Simulation summary

Compound & Symmetry & Case & Functional & E$_{onset}$ (α = 10 μm⁻¹) [eV] & Power reflection coefficient at 589 nm [%] & n(589 nm) & Im(ñ) at 589 nm & n(193 nm) & Im(ñ) at 193 nm \\
\hline
orthorhombic HfSn$_2$GeO$_8$ & No. 71 & V$_\text{O}$ (q = 0) (next to 1 Ge, 1 Hf and 1 Sn), 24-atom host supercell & PBEsol & 2.154 & 23.44 & 2.826 & 0.355 & 2.431 & 1.025 \\